DFT results

Li2S in Immm, P substituting for S, under +3.6% of biaxial strain in the (110) plane, 1 in 8 / GGA-PBE / substitution energy E_sub: 3.29 eV
monoclinic aluminium carbide in C2/m, #12, Ge_Al center (site 1 of 2), under +1.2% of biaxial strain in the (11-20) plane, 1 in 16 / GGA-PBE / substitution energy E_sub: 2.32 eV
rhombohedral Ga₂PAs in R3m, #160, Si_As center (site 1 of 2), 1 in 8 / MACE-MPA-0 (machine-learned potential) / substitution energy E_sub: 0.99 eV
tetragonal Pb₂SSe in P4mm, #99, Al_Pb center (next to 2 S and 4 Se), 1 in 16 / GGA-PBEsol / substitution energy E_sub: 0.35 eV
anatase TiO2 in I41/amd, N substituting for O, under +2.4% of biaxial strain in the (001) plane, 1 in 20 / SevenNet-0 (machine-learned potential) / substitution energy E_sub: 4.15 eV
monoclinic strontium sulphite in P2₁/m, #11, B_S center, 1 in 6 / r²SCAN (remark: doubtful: it includes the strain energy of another functional's geometry) / substitution energy E_sub: -0.85 eV
rutile MgF2 in P42/mnm, Au substituting for Mg, under +1.5% of biaxial strain in the (001) plane, 1 in 8 / GGA-PBE / substitution energy E_sub: 9.07 eV
tetragonal TiNiCu in I4mm, #107, Pd_Ni center, 1 in 9 / PET-OMat-S (machine-learned potential) / substitution energy E_sub: -0.22 eV
tetragonal In₂AlAs₃ in I4̄m2, #119, Si_As center (next to 2 Al and 2 In), 1 in 15 / GGA-PBEsol / substitution energy E_sub: 1.73 eV
TiSiC2 in P3m1, N substituting for C (site 8 of 8), 1 in 24 / GGA-PBE / substitution energy E_sub: -2.66 eV
trigonal GaAlN₂ in P3m1, #156, Zn_Al center (site 2 of 2), 1 in 8 / GGA-PBEsol / substitution energy E_sub: 4.41 eV
orthorhombic WGeSi in Cmcm, #63, As_Si center, 1 in 12 / GGA-PBE / substitution energy E_sub: 0.93 eV
rhombohedral Sr₂LaFeO₆ in R3̄, #148, Na_Sr center, 1 in 6 / WC (remark: doubtful: it includes the strain energy of another functional's geometry) / substitution energy E_sub: 4.52 eV
PbCdTe2 in R-3m, Bi substituting for Te, 1 in 14 / PBE+rVV10L (remark: doubtful: it includes the strain energy of another functional's geometry) / substitution energy E_sub: 1.16 eV
cubic double perovskite barium magnesium tungstate, Sb_Mg center, 1 in 4 / r²SCAN+rVV10 (remark: doubtful: it includes the strain energy of another functional's geometry) / substitution energy E_sub: 7.19 eV
trigonal Ge₂Si in P3m1, #156, Ga_Si center (site 1 of 2), under +4.5% of biaxial strain in the (0001) plane ({111} on the underlying cubic axes), 1 in 8 / GGA-PBEsol / substitution energy E_sub: 0.16 eV
HfZrS3Te in P3m1, Ta substituting for Hf, 1 in 4 / PBE+D3(BJ) / substitution energy E_sub: 2.17 eV
rhombohedral Ga₃AlSb₄ in R3m, #160, Ti_Ga center (site 1 of 3), 1 in 12 / r²SCAN (remark: doubtful) / substitution energy E_sub: 0.96 eV
trigonal Ga₄Te₃Se in P3m1, #156, P_Te center (site 2 of 3), 1 in 12 / PET-OMat-S (machine-learned potential) (remark: doubtful: it includes the strain energy of another functional's geometry) / substitution energy E_sub: 0.81 eV
tetragonal KInTe₂ in I4/mcm, #140, Pb_In center, 1 in 8 / PET-OMat-S (machine-learned potential) / substitution energy E_sub: 0.73 eV
triclinic Sr₂Pd₂In in P1̄, #2, Hg_In center, 1 in 6 / GGA-PBE (remark: doubtful: it includes the strain energy of another functional's geometry) / substitution energy E_sub: -0.45 eV
monoclinic In₃Al₅P₈ in Cm, #8, Ge_Al center (site 4 of 5), 1 in 10 / PET-OMat-S (machine-learned potential) / substitution energy E_sub: 1.51 eV
cubic LiPtGa₂ in Fm3̄m, #225, Sn_Ga center, 1 in 16 / SCAN (remark: doubtful: it includes the strain energy of another functional's geometry) / substitution energy E_sub: 0.75 eV
rhombohedral MnZrO₃ in R3c, #161, Ga_Mn center, 1 in 8 / GGA-PBE / substitution energy E_sub: 1.40 eV